Ti5Ta2Nb (Fmm2, no. 42) by MS-PBEl → density of states within about 0.4 eV of the Fermi level 1.321 states/eV per atom
Ge3BiGaTe6 (Cm, no. 8), neutral Te vacancy defect (site 1 of 6), 33-atom supercell by HSE06 hybrid DFT → density of states within about 0.4 eV of the Fermi level 0.274 states/eV per atom
MnGaGe (P4/nmm, no. 129), Au incorporated on the Ga sublattice, 1 out of 8 by TASK → density of states within about 0.4 eV of the Fermi level 0.383 states/eV per atom, spin polarisation near the Fermi level -24.40 %, net spin moment of the cell 25.11 μB, largest spin moment on one atom 3.394 μB
Ta2W3TiC6 (P4mm, no. 99), vanadium incorporated on the Ta sublattice (site 2 of 2), 1 out of 8 by SOGGA → density of states within about 0.4 eV of the Fermi level 0.413 states/eV per atom
A15 Mo3Al, Pb incorporated on the Al sublattice, 1 out of 8 by r2SCAN+SOC → density of states within about 0.4 eV of the Fermi level 0.452 states/eV per atom
Ba2Ga3Sn5 (P-4m2, no. 115) by HISS → density of states within about 0.4 eV of the Fermi level 0.335 states/eV per atom
Pb2HfNbO6 (I4mm, no. 107), neutral O vacancy defect (site 2 of 3), 30-atom supercell by DFT (PBEsol) → density of states within about 0.4 eV of the Fermi level 0.341 states/eV per atom
RuInSn (P4/mbm) by r2SCAN meta-GGA → density of states within about 0.4 eV of the Fermi level 0.529 states/eV per atom
Hf2RhNiCu2Al2 (P-4m2, no. 115), neutral Hf on the Ni site, 32-atom supercell by DFT (PBEsol) → density of states within about 0.4 eV of the Fermi level 0.609 states/eV per atom
TaPdCu4 (F-43m) by r2SCAN+SOC → density of states within about 0.4 eV of the Fermi level 0.448 states/eV per atom
Ca2SnBiO6 (R3, no. 146), neutral native Ca interstitial, 30-atom supercell by r2SCAN+SOC (remark: doubtful: the average over energy may be far from the value at the Fermi level itself, and can even change the other way) → density of states within about 0.4 eV of the Fermi level 0.091 states/eV per atom
V4MoAl (P4/mmm) by r2SCAN meta-GGA → density of states within about 0.4 eV of the Fermi level 0.922 states/eV per atom